Computed values

1. (11-20) HgMg<sub>2</sub>Te<sub>5</sub>Zn<sub>2</sub> surface in R3m, 4.5 Å thick: PET-OMat-S (machine-learned potential) surface formation energy 0.18 J/m^2
2. (100) Li<sub>3</sub>O<sub>4</sub>Sb surface in I4/mmm, 6.2 Å thick: r2SCAN meta-GGA surface formation energy 0.78 J/m^2
3. (001) Pb<sub>3</sub>S<sub>2</sub>Se surface in Immm, 6.3 Å thick: MACE-MPA-0 (machine-learned potential) surface formation energy 0.49 J/m^2
4. (010) Al<sub>3</sub>As<sub>6</sub>Ga<sub>2</sub>In surface in Cm, 18.3 Å thick: WC (remark: doubtful: it includes the strain energy of another functional's geometry) surface formation energy 0.77 J/m^2
5. (110) InN<sub>3</sub>Sc<sub>2</sub> surface in I4/mmm, 9.1 Å thick: SevenNet-0 (machine-learned potential) surface formation energy 0.87 J/m^2
6. (11-20) MgO<sub>2</sub>Zn surface in P3m1, 4.9 Å thick: revPBE (remark: doubtful: it includes the strain energy of another functional's geometry) surface formation energy 1.21 J/m^2
7. wurtzite MgO in P63mc, (10-10) surface, 11.4 Å film: DFT (PBEsol) surface formation energy 1.38 J/m^2 [measured: MgO (Fm-3m): mean surface energy 1 J/m² (298 K, in vacuum or inert gas)]
8. (010) CoScSi surface in Pnma, 7.9 Å thick: DFT (PBEsol) (remark: doubtful: it includes the strain energy of another functional's geometry) surface formation energy 2.29 J/m^2